1. [Ge(C$_{6}$H$_{4}$O$_{2}$)(OH)$_{3}$]⁻ dissolved in water, trigonal bipyramidal, singlet, ligand bound by 2 phenolic O; ligand, in any protonation state: catecholate: B3LYP-D4/C-PCM with no outer waters shortest bond length from Ge to the ligand's phenolic O 1.870 Å, longest bond length from Ge to the ligand's phenolic O 1.947 Å, shortest Ge–O(hydroxide) distance 1.811 angstrom, longest Ge–OH bond length 1.851 angstrom